Simulation summary

A neutral As vacancy (site 2 of 5) in In4Al2PAs5 [P3m1] (36-atom cell) was studied in DFT (r2SCAN), where its mean outward shift of the defect site's first shell of neighbours equals -0.189 Å and its largest shift of a host atom equals 0.880 Å.
An Ag_Au^{0} center (next to 6 Ag, 4 Au and 2 Ge) in Au6Ag5Ge [Immm, orthorhombic] (36-atom supercell) was studied in DFT (r2SCAN), where its mean outward shift of the defect site's first shell of neighbours equals 0.002 Å and its largest shift of a host atom equals 0.066 Å.